{"formula": "the reaction Mo(C6H6)(CO)3* → Mo(CO)3* + C6H6* on Mo(110) precovered with 11.4 H per nm²", "case": "1.75 nm² cell", "xc": "RPBE//rev-vdW-DF2", "remark": "the surface itself rearranges; only an estimate, as no saddle converged; the clean surface's value is doubtful", "energy of the transition state less that on the clean surface, both relative to the gas [eV]": 3.97}